First-principles data

PBEsol+U+SOC run on PtSnV₂S₈ in P3m1 finished: calculated energy gap = 0.00 eV
PBE0 run on ZnSr₂O₃ in Pnma, +1% biaxial strain parallel to (100) finished: calculated energy gap = 4.94 eV
GW (G0W0 from r²SCAN) run on In6AlN7 in R3m finished: calculated energy gap = 0.42 eV
ωB97X run on ordered Zn₀.₇₅Hg₀.₂₅S in P-43m finished: calculated energy gap = 6.87 eV
evGW0@r²SCAN run on platinum(IV) sulfide in R-3m, -2.4% biaxial strain parallel to (0001) finished: calculated energy gap = 1.49 eV [lab value: unstrained PtS2 (P-3m1): band gap = 0.95 eV (layer-type structure)]
r2SCAN run on FeCoAl2 in Fm-3m, at 15 GPa finished: calculated energy gap = 0.00 eV
mTASK run on ordered Mg₀.₄Cd₀.₆S in Imm2, +2% biaxial strain parallel to (100) finished: calculated energy gap = 3.53 eV
HSE12 run on full-Heusler GaCo₂Hf, -3% [111] uniaxial strain finished: calculated energy gap = 0.00 eV
HSE06 run on Be₄SeO₇ in F-43m finished: calculated energy gap = 1.99 eV
mBEEF run on YAgCa₂ in P4mm finished: calculated energy gap = 0.00 eV
r2SCAN run on ZrGeO4 in I-4m2 finished: calculated energy gap = 3.68 eV
HISS run on NbZr₅ in C2/m finished: calculated energy gap = 0.00 eV
r²SCAN+rVV10 run on Pb₃SnF₄Br₄ in Cm, +0.8% [010] uniaxial strain (remark: doubtful: the cells may differ in a second way, such as a distortion that only some of them made, so their differences needn't come from the stated change) finished: calculated energy gap = 3.05 eV
OFR2 run on Al₃Ni₅ in Cmmm finished: calculated energy gap = 0.00 eV
HSE12s run on In2GaAlN4 in P3m1 finished: calculated energy gap = 1.67 eV
PBEsol+U+SOC run on Ir₂Ru₂EuBaGe₄ in C222 finished: calculated energy gap = 0.00 eV